Computed values

| Crystal | Symmetry | Theory | Remark | Highest phonon wavenumber at q = 0 (without LO–TO splitting) [cm^-1] |
|---|---|---|---|---|
| RuCu2Al3 | P4/mmm | PBEsol | without LO-TO splitting | 394 |
| MnRh2Al3 | P4/mmm | PET-OMat-S (machine-learned potential) | without LO-TO splitting | 381 |
| CaY2Ag6 | P6/mmm | PBEsol | without LO-TO splitting | 178 |
| Ga2AlBAs4 | R3m | PBEsol | without LO-TO splitting | 631 |
| MnFe3CoNi | P4mm | PBEsol | doubtful; without LO-TO splitting | 296 |
| Pd4Au | Immm | PBEsol | without LO-TO splitting | 207 |
| W2Mo3S9Se | Cm | PET-OMat-S+D3(BJ) (machine-learned potential) | without LO-TO splitting | 442 |
| Hf2NbWC4 | C2/m | MACE-MPA-0 (machine-learned potential) | without LO-TO splitting | 663 |